Calculations on Al4 Ba2 Ga3 Si1 (space group P4̄m2) with r2SCAN meta-GGA yield a Ba 5d partial density of states at the Fermi level per eV per Ba atom of 0.19, a Ga 4s partial density of states at the Fermi level per eV per Ga atom of 0.030, a Ga 4p partial density of states at the Fermi level per eV per Ga atom of 0.22, an Al 3p partial density of states at the Fermi level per eV per Al atom of 0.14 and a Si 3p partial density of states at the Fermi level per eV per Si atom of 0.23.
With r2SCAN meta-GGA, we obtain for Cu1 Ge1 Yb1 (space group P6₃/mmc) a magnitude of the Ge quadrupole coupling constant of 10.9 MHz and a highest Ge NQR frequency of 1.82 MHz.
With r2SCAN meta-GGA, we obtain for Ca2 Cu1 Si2 (space group C2/m) a worst-axis ρ_0λ of 53.2 ×10⁻¹⁶ Ω m².
Calculations on As4 Ca1 Pd3 Sr2 (space group P4̄m2) with HSE06 hybrid DFT yield a theoretical energy gap of 0.00 eV.
With r2SCAN meta-GGA, we obtain for SrAg2In6 (space group P4/mmm) a bandwidth of hyperbolic dispersion of 0.00 eV and an interband ε_2 averaged over 800–2500 nm of 69.
Calculations on Fe1 Si1 Zr1 (space group Pnma) with r2SCAN meta-GGA yield a n(Zr 4d) per atom summed over filled states of 3.2, an occupied Zr 4d band centre relative to E_F of -2.42 eV, a n(Fe 3d) per atom summed over filled states of 6.8, an occupied Fe 3d band centre relative to E_F of -2.61 eV, a n(Si 3p) per atom summed over filled states of 3.2 and an occupied Si 3p band centre relative to E_F of -3.38 eV.
With r2SCAN meta-GGA, we obtain for B15 Ca1 K7 O30 Y2 (space group R32) a n(K 3p) per atom summed over filled states of 6.0, an occupied K 3p band centre relative to the VBM of -11.42 eV, a n(Y 4d) per atom summed over filled states of 1.1, an occupied Y 4d band centre relative to the VBM of -2.58 eV, a n(B 2p) per atom summed over filled states of 1.1 and an occupied B 2p band centre relative to the VBM of -4.54 eV.
Calculations on Mo1 Ta3 (space group P4/nmm) with r2SCAN meta-GGA yield a real dielectric function ε_1(633 nm) of 1.5 and an ε_2 at 633 nm of 19.
With r2SCAN meta-GGA, we obtain for Ga2 La1 Pt1 Ru1 (space group P4/nmm) a N(E_F) of 0.65 per eV per atom.
With r2SCAN meta-GGA, we obtain for Ag2 As2 Hf1 O6 (space group C2/m) an energy separation between the two highest valence bands of 0.95 eV.
Calculations on H1 Ho1 Se1 (space group P6̄m2) with r2SCAN meta-GGA yield a formation energy from the elements of -1.67 eV per atom.
Calculations on La2Ag2Ti3O10 (space group I4/mmm) with HSE06 hybrid DFT yield a theoretical energy gap of 3.36 eV.
Calculations on La1 Rh1 Zn4 (space group F4̄3m) with r2SCAN+SOC yield a spin-splitting energy ΔE (VB) of 29 meV and a spin-splitting energy ΔE (CB) of 79 meV.
With r2SCAN meta-GGA, we obtain for S3 Se2 Sn1 Y6 (space group C2/m) a closest Y–S contact distance of 2.77 Å, a closest Y–Se contact distance of 2.91 Å and a closest Y–Sn contact distance of 2.95 Å.
With r2SCAN meta-GGA, we obtain for Mn2Al3 (space group I4/mmm) (remark: metallic, and in good metals electrons carry most of the heat) a ratio of bulk to shear moduli (K/G) of 1.54, a longitudinal sound velocity of 6.74 km/s, a transverse sound velocity of 3.97 km/s, a mean sound speed of 4.40 km/s, a Debye temperature (Θ_D) of 541 K and a glass limit of κ_lat of 1.4 W/m·K.
Calculations on Cs2NaLuF6 (space group Fm-3m) with r2SCAN meta-GGA yield a ΔE_hull of 0.0 meV/atom, a cohesive energy E_c of 4.79 eV per atom and a D_calc of 5.32 g/cm³.